Simulation summary

Compound & Symmetry & System & Method & Remark & Result \\
\hline
K2BaThS4 & P2/m & Cl substituting for S (next to 2 Ba, 3 K and 1 Th), 1 in 16 & DD-r²SCANH & - & calculated highest occupied to lowest unoccupied eigenvalue gap 0.000 eV \\
Co-Ni-Pt compound Co$_{3}$NiPt$_{4}$ & I4/mmm & - & PBEsol & - & mass density 16.34 g/cm^3; avg. NN distance r$_{NN}$ 2.617 Å; unit cell dimension a 5.333 Å; unit-cell parameter c 7.258 Å; mean Co–neighbor distance (12 nearest neighbors) 2.634 Å; mean Ni–neighbor distance (12 nearest neighbors) 2.634 Å \\
CuI3 & P-1 & neutral I vacancy (site 1 of 3), 32-atom cell, Cu-rich & HSE06 & doubtful: it includes the strain energy of another functional's geometry & formation enthalpy -0.16 eV \\
Ca2PtGe3 & P6/mmm & - & PBEsol & - & DOS within ~0.4 eV of E$_{F}$ 0.260 states/eV per atom \\
Ir-Co compound Ir$_{4}$Co$_{5}$ & - & (110) film, ≈11-Å-thick layer, film plane {100} in the underlying cubic frame, outermost Co exchanged for Ru & r²SCAN & - & magnetic moment per atom 0.74 μ_B/atom \\
Ta-Pt compound TaPt$_{2}$ & I4/mmm & (001) surface plane, film thickness 4.2 Å & PET-MAD-S 1.6 (machine-learned potential) & - & specific surface energy 2.35 J/m2 \\
barium calcium germanide BaCaGe & Pnma & Bi substituting for Ca, site fraction 1/8 & N12 & - & calculated highest occupied to lowest unoccupied eigenvalue gap 0.000 eV \\
Li4Ba2SrCaBi4 & C2/m & - & LC-ωPBE & - & calculated bandgap energy 4.65 eV \\
gold indium germanide Au$_{8}$In$_{2}$Ge & Immm & (001) surface plane, film thickness 5.9 Å & PBEsol & - & calculated bandgap energy 0.00 eV \\
indium tin iodide InSnI$_{3}$ & C2/m & (110) surface plane, film thickness 12.9 Å & PBEsol & - & specific surface energy 0.16 J/m2 \\
niobium boride NbB$_{3}$ & C2/c & - & vdW-DF3-opt2 & - & DOS within ~0.4 eV of E$_{F}$ 0.250 states/eV per atom \\
1T-PtS2 & P-3m1 & Re substituting for Pt, 1 in 9 & r²SCAN-L & doubtful: it includes the strain energy of another functional's geometry & substitutional energy 0.69 eV \\
potassium lead mercury chloride K$_{2}$PbHgCl$_{6}$ & R3 & Ba substituting for K (site 2 of 2), site fraction 1/6 & PBEsol & - & substitutional energy -1.75 eV \\
6H-PbI$_{2}$ & P3m1 & sheet, 1L & LDA & - & CBM depth below vacuum 4.20 eV \\
LaSb & P4/mmm & (110) surface, 8.8 Å film & optB86b-vdW & - & specific surface energy 0.89 J/m2 \\
platinum germanide Pt$_{5}$Ge & C2/m & - & BEEF-vdW & - & DOS within ~0.4 eV of E$_{F}$ 0.777 states/eV per atom \\
Hf-Zr compound HfZr$_{2}$ & P6/mmm & (10$\bar{1}$0) surface plane, film thickness 12.9 Å & PBEsol & - & vacuum work function 3.37 eV \\
NbMoSSe$_{3}$ & Pmm2 & - & r²SCAN & - & DOS within ~0.4 eV of E$_{F}$ 0.453 states/eV per atom \\
wurtzite InP & P63mc & Sb substituting for P, 1 in 18 & AM05 & doubtful: it includes the strain energy of another functional's geometry & substitutional energy 0.58 eV \\
chalcopyrite MgSiAs$_{2}$ & - & Bi substituting for Mg, site fraction 1/16 & SCAN & doubtful: it includes the strain energy of another functional's geometry & substitutional energy 3.26 eV \\
Hf-Au-Cu-Al compound Hf$_{3}$Au$_{2}$CuAl$_{3}$ & P$\bar{6}$2m & (10$\bar{1}$0) surface plane, film thickness 11.6 Å & HSE06 & - & vacuum work function 4.06 eV \\
ordered Ga$_{0.5}$Al$_{0.5}$As$_{0.5}$Sb$_{0.5}$ & Cm & - & MS1 & doubtful: it includes the strain energy of another functional's geometry & ΔE$_{f}$ 0.00 eV/atom \\
Co-In-Sn-Pb compound Co$_{4}$InSn$_{4}$Pb$_{3}$ & Amm2 & - & vdW-DF-cx & - & DOS within ~0.4 eV of E$_{F}$ 0.796 states/eV per atom \\
TlPO3 & P21/c & (001) surface, 12.1 Å film & PBEsol & - & ionization potential 6.70 eV \\